First-principles data

YCuMo2O8 in P1 by r²SCAN → 2p-projected electron count per O site in the occupied bands 4.8, barycentre of the filled part of the O 2p band referenced to the valence band edge Ev -4.56 eV
Li4CuTeO6 in C2 by HSE06 → maximum magnitude of the atomic-sphere moment μ(Cu) 0.75 Bohr magnetons
Ag2Pb5Cl12 in C2/m by r2SCAN+rVV10 → mean Bader basin volume V_Bader of Ag 18.9 Å³, mean Bader basin volume V_Bader of Pb 24.3 Å³, mean Bader basin volume V_Bader of Cl 30.2 Å³
PbNp2O8 in C2/m by r²SCAN → effective electron mass at 5° to the a direction 19 m_e, me* along b 20 m_e
K3Tb(PO4)2 in P21/m by r²SCAN → ⟨q_Bader⟩(K) 0.86 e, ⟨q_Bader⟩(Tb) 2.31 e, ⟨q_Bader⟩(P) 3.86 e, ⟨q_Bader⟩(O) -1.58 e
Ce2ONSe in P3m1 by r²SCAN → Vzz at the O nucleus -0.64 ×10²¹ V/m², EFG asymmetry parameter η at the O site 0.00, absolute value of the nuclear quadrupole coupling constant of oxygen 0.397 MHz, highest O NQR frequency 0.119 MHz, Vzz at the N nucleus -0.61 ×10²¹ V/m², EFG asymmetry parameter η at the N site 0.00
In2TiTa2Se6 in C2/m by r2SCAN+rVV10 → Vzz at the In nucleus -18.2 ×10²¹ V/m², EFG asymmetry parameter η at the In site 0.59, absolute value of the nuclear quadrupole coupling constant of indium 339 MHz, highest In NQR frequency 54.9 MHz, Vzz at the Ti nucleus 1.83 ×10²¹ V/m², EFG asymmetry parameter η at the Ti site 0.86
Ca2NiRhSi2 in P-4m2 by r²SCAN → Vzz at the Ca nucleus 0.23 ×10²¹ V/m², EFG asymmetry parameter η at the Ca site 0.03, absolute value of the nuclear quadrupole coupling constant of calcium 0.223 MHz, highest Ca NQR frequency 0.048 MHz, Vzz at the Ni nucleus -2.38 ×10²¹ V/m², EFG asymmetry parameter η at the Ni site 0.00
Pd4Pt5Ag2 in C2/m by r²SCAN → volume per atom 16 Å³/atom
NaSr3Gd(PO4)3F in P-3 by r²SCAN → shear modulus G 40.4 GPa, elastic modulus 104 GPa, Poisson ratio 0.29, volumetric mass density 4.40 g/cc, bulk modulus (K) 81.7 GPa, A^U 0.40
Ba2Pd6AlSn in C2/m by r²SCAN → N(EF) including spin-orbit coupling 0.34 per eV per atom
Na2LaYTe4 in P2/m by r2SCAN+rVV10 → hole mass 3° off the a-axis 0.67 m_e, hole effective mass along the b axis 0.77 m_e, m* of holes at 3° from the normal to (001) 1.2 m_e